DFT results

Task: estimate the r2SCAN meta-GGA result for Ti2MnCo2Ga intermetallic (R-3m).
Answer: E_form -0.28 eV/atom

Task: estimate the r2SCAN meta-GGA result for BaAgPb intermetallic (P6_3/mmc).
Answer: E_form -0.47 eV/atom

Task: estimate the r2SCAN+D4 result for H3IO2 (P1).
Answer: E_form -0.74 eV/atom

Q: What does r2SCAN meta-GGA give for CsCuF4 (I4/mcm) (no spin)?
A: The E_form is -2.14 eV/atom.

Q: What does r2SCAN+rVV10 give for Be2VO4H (P-3m1)?
A: The E_form is -2.52 eV/atom.

Q: What does r2SCAN+U give for LiV4O8 (C2/m)?
A: The E_form is -2.44 eV/atom.

Task: estimate the r2SCAN+rVV10 result for Gd3MgAu4 (Im-3m).
Answer: E_form -0.73 eV/atom

Task: estimate the r2SCAN+rVV10 result for ordered Sc0.5Al0.5N (P3m1).
Answer: E_form -1.75 eV/atom

Q: What does optB86b-vdW give for Ta3Te2Se4 (P3m1)?
A: The E_form is -0.64 eV/atom.

Task: estimate the r2SCAN+rVV10 result for Tl2PbTe2 (R-3m).
Answer: E_form -0.39 eV/atom

Q: What does DFT (PBE) give for LaZn2Al2 intermetallic (I4/mmm)?
A: The E_form is -0.46 eV/atom.

Q: What does r2SCAN meta-GGA give for Ba3WO6 (R-3)?
A: The E_form is -2.91 eV/atom.